Calculated properties

With GGA-PBEsol, we obtain for Ca3Mg4(0001) surface in P63/m (10.9 Å film) an electron work function of 3.26 eV. Calculations on Pd3In2As(010) surface in Cmc21 (10.2 Å film) with GGA-PBEsol yield an electron work function of 4.45 eV. Calculations on Sc3HfCu2(110) surface in P4/mmm (6.8 Å film) with HSEsol+SOC yield an electron work function of 3.39 eV. Calculations on Y3Sb2Se(11-20) surface in P-3m1 (4.2 Å film) with r2SCAN meta-GGA yield an electron work function of 3.27 eV. Calculations on MgTaRh2(110) surface in P4/mmm (4.3 Å film) with PBEsol+SOC yield an electron work function of 4.31 eV. Calculations on BaYPt2P2(11-20) surface in P-3m1 (6.2 Å film) with HSE06 hybrid DFT yield an electron work function of 3.78 eV. With HSE06 hybrid DFT, we obtain for the (010) surface of Gd2B3C2 in Cmmm (20.5 Å film) an electron work function of 5.22 eV. Calculations on a (110) film of GdCrO4 (about 10 Å thick) with r2SCAN meta-GGA yield an electron work function of 5.04 eV.